Computed values

Task: estimate the LAK on r²SCAN geometries result for an In atom (bonded to 6 O; 3.59 Å from the defect) at an O vacancy holding two H (charge 0; as two H on metals; the missing O was bonded to 2 In, 1 Ga and 1 Zn; nearest metals Ga at 1.8 Å, In at 2.2 Å, In at 2.3 Å, Zn at 2.3 Å and In at 3.6 Å) in amorphous InGaZnO4 (cooled at 270 K/ps) (remark: such values missed their lab check, which had only other elements; a learned potential made the glass).
Answer: ¹¹⁵In C_Q 91 MHz